{"formula": "InSI", "sg": "P21/c", "case": "(21-1) surface", "xc": "DFT (r2SCAN)", "remark": "perhaps lowered by a distortion", "surface formation energy [J m⁻²]": 0.14}
{"formula": "CaBeTe2(103) surface", "sg": "I-42d", "xc": "DFT (r2SCAN)", "remark": "perhaps lowered by a distortion", "surface formation energy [J m⁻²]": 0.33}
{"formula": "Sm2V2O7", "sg": "Fd-3m", "xc": "r²SCAN+U", "remark": "4f moments left out", "total magnetic moment per atom [μ_B/atom]": 0.18}
{"formula": "W5N6", "sg": "P63/mcm", "case": "temperature: 300, grain: 20", "xc": "DFT (r2SCAN)", "remark": "without scattering by electrons; metallic, and in good metals electrons carry most of the heat; the lattice part leaves out scattering by electrons, so may be too high", "largest eigenvalue of κ_lat (r2SCAN, phonon BTE, T = 300 K) [W m⁻¹ K⁻¹]": 17.39, "r2SCAN-BTE orientationally averaged lattice thermal conductivity at 300 K in the isotopically pure limit [W m⁻¹ K⁻¹]": 14.49, "lattice thermal conductivity along the a axis at 300 K from the Boltzmann transport equation with r2SCAN [W m⁻¹ K⁻¹]": 17.39, "κ_lat,b (300 K, BTE, r2SCAN) [W m⁻¹ K⁻¹]": 17.39, "c-axis lattice thermal conductivity at 300 K from the Boltzmann transport equation with r2SCAN [W m⁻¹ K⁻¹]": 7.35}
{"formula": "Ru3Rh(10-10) surface", "sg": "P6_3/mmc", "xc": "DFT (r2SCAN)", "work function [eV]": 4.87}
{"formula": "Zr2N", "sg": "P-31m", "case": "(11-22) surface", "xc": "DFT (r2SCAN)", "work function [eV]": 3.09}
{"formula": "xenotime-type dysprosium arsenate", "xc": "hybrid DFT (HSE06)", "ΔE_f [eV per atom]": -2.51}
{"formula": "ZnCN2", "sg": "R-3m", "xc": "HSE06, without spin-orbit coupling", "calculated band gap energy E_g of the photodiode material [eV]": 3.43}